Calculated properties

ordered W$_{0.5}$Mo$_{0.5}$S$_2$ in No. 164 / r2SCAN+rVV10 / K/μ 1.43 / longitudinal acoustic velocity 4.28 km/s / S-wave velocity V$_S$ 2.57 km/s / average speed of sound 2.85 km/s / Debye temperature (Θ$_D$) 323 K / lower limit of lattice thermal conductivity 0.76 W/m-K
LiNa$_2$KH$_4$ in No. 63 / r2SCAN meta-GGA / electron m* (∥ b) 0.42 m_e / c-axis electron effective mass 0.79 m_e / electron m* (∥ a) 0.86 m_e
SnMnF$_4$ in No. 2 / r2SCAN+U / effective hole mass 24° away from the [01−1] direction 2.8 m_e / hole effective mass along a 12 m_e / effective hole mass 15° away from the [011] direction 38 m_e
Rh$_3$NiY$_2$Ge$_4$ in No. 115 / r2SCAN meta-GGA / saturation magnetization 0.033 T / spin polarisation at the Fermi level 2 %
Fe2Rh3Ir4 in C2/m / r2SCAN meta-GGA / average atomic basin volume of iron from Bader analysis 10.2 Å³ / average atomic basin volume of rhodium from Bader analysis 14.2 Å³ / average atomic basin volume of iridium from Bader analysis 15.3 Å³
Ga$_3$AgLa$_4$ in No. 123 / r2SCAN meta-GGA / width of the hyperbolic frequency range 0.00 eV / average interband ε₂ between 800 and 2500 nm 41
Y$_3$La in No. 166 / r2SCAN meta-GGA / number of electrons per f.u. not assigned to any atom 0.06
Pa2O2Se in P-3m1 / r2SCAN meta-GGA / (ρλ)_max (worst transport axis) 31.0 ×10⁻¹⁶ Ω m²
NbZrO$_4$ in No. 109 / HSE06 hybrid DFT / calculated E$_g$ 0.84 eV
MnZn$_4$Se$_4$S in No. 44 / r2SCAN meta-GGA / S 3p orbital occupancy per atom 5.2 / centroid of the occupied S 3p PDOS (E$_{VBM}$ = 0) -2.99 eV
vanadomalayaite (VCaSiO$_5$) / r2SCAN+U / T$_{MF}$ 24 K / Weiss temperature 16 K / spin wave (SW) bandwidth W$_{SW}$ 22 meV / fastest spin-wave speed 2.7 km/s / lowest magnon propagation speed 0.22 km/s
La$_6$CmO$_{12}$ in No. 148 / r2SCAN meta-GGA / electron band mass 3.40 m_e
La2Ag2Sn in Immm / r2SCAN meta-GGA / EFG V$_{zz}$ (La) -4.77 ×10²¹ V/m² / EFG asymmetry (La) 0.11 / magnitude of the La quadrupole coupling constant 23.8 MHz / highest La NQR frequency 5.09 MHz / EFG V$_{zz}$ (Ag) 8.21 ×10²¹ V/m² / EFG asymmetry (Ag) 0.34
BaGeV2O8 in P-3 / r2SCAN meta-GGA / elastic tensor component C$_{11}$ 81.2 GPa / elastic tensor component C$_{12}$ -4.9 GPa / elastic tensor component C$_{13}$ 31.0 GPa / elastic tensor component C$_{33}$ 93.5 GPa / elastic tensor component C$_{44}$ 43.6 GPa / elastic tensor component C$_{14}$ 5.1 GPa
indium(I) bromide in No. 141 / r2SCAN+rVV10 / E$_f$ -0.74 eV per atom [expt.: InBr (Cmcm): formation enthalpy = -175.3 kJ/mol (298.15 K)]
Al$_2$Ni$_6$Er$_3$ in No. 229 / r2SCAN meta-GGA / compression modulus 115 GPa
ScPaSr$_2$Sb$_4$ in No. 10 / r2SCAN+rVV10 / m$_h$* along [101] 0.45 m_e / effective mass of holes in the b direction 0.64 m_e / effective hole mass 2° away from the [10−1] direction 2.2 m_e
AlAg$_3$Ca$_2$Ge$_4$ in No. 115 / r2SCAN meta-GGA / DOS at the Fermi level 0.22 per eV per atom
Sc6MnIn2 in P-62m / r2SCAN meta-GGA / elastic tensor component C$_{11}$ 118 GPa / elastic tensor component C$_{12}$ 37.3 GPa / elastic tensor component C$_{13}$ 49.4 GPa / elastic tensor component C$_{33}$ 89.3 GPa / elastic tensor component C$_{44}$ 45.3 GPa
In$_6$MgLa in No. 123 / r2SCAN meta-GGA / lightness (L*) 92 / CIELAB a* -2 / CIE 1976 b* coordinate 5 / metric chroma C*$_{ab}$ 5
K$_3$EuSi$_3$O$_{10}$H$_2$ in No. 62 / r2SCAN meta-GGA / H 1s orbital occupancy per atom 0.4 / centroid of the occupied H 1s PDOS (E$_{VBM}$ = 0) -6.88 eV / Si 3p orbital occupancy per atom 0.9 / centroid of the occupied Si 3p PDOS (E$_{VBM}$ = 0) -4.42 eV / O 2p orbital occupancy per atom 5.1 / centroid of the occupied O 2p PDOS (E$_{VBM}$ = 0) -2.80 eV
CoSbP$_2$O$_8$ in No. 2 / r2SCAN+U / P 3p orbital occupancy per atom 1.1 / centroid of the occupied P 3p PDOS (E$_{VBM}$ = 0) -6.07 eV / O 2p orbital occupancy per atom 5.0 / centroid of the occupied O 2p PDOS (E$_{VBM}$ = 0) -3.93 eV
V$_2$MgO$_2$F$_6$ in No. 1 / r2SCAN+U / Curie transition temperature 23 K / T$_{MF}$ 177 K / Weiss temperature 177 K / spin wave (SW) bandwidth W$_{SW}$ 178 meV
Ba2SrIn2As4 in C2/m / r2SCAN+rVV10 / elastic tensor component C$_{46}$ 0.3 GPa